First-principles data

crystal; symmetry; theory; remark; formation energy [eV/atom]
La5As4Bi; R-3m; DFT-PBEsol; -; -1.4
Mg2TiNbIr2Zn2; P-4m2; SevenNet-0 (machine-learned potential); -; -0.4
SrPb3Zr2S4Te4; Amm2; SevenNet-l3i5 (machine-learned potential); -; -1.0
Ni2AgSn2; P3m1; DFT (r2SCAN); -; -0.1
Al2TaC2; C2/c; DFT (r2SCAN); -; 0.0
TiMnTe8; P422; DFT-PBEsol; -; -0.2
MoPt4Ni3; I4/mmm; GAM; doubtful: it includes the strain energy of another functional's geometry; -0.1
BaHTeI; P6_3mc; MS-B86bl; -; -1.1